Computed values

When the Al_Hf-Y_Hf complex in monoclinic hafnium oxide (charge -1, spin 1/2, about C1 symmetry, nucleus: Y with 7 O at 2.14 to 2.53 Å, part of the defect, 2.53 Å from the atom with the most spin) is calculated with DD-PBE0 on HSE06 geometries (remark: this charge is never the stable one), the local spin population from Voronoi analysis is 0.009 electrons.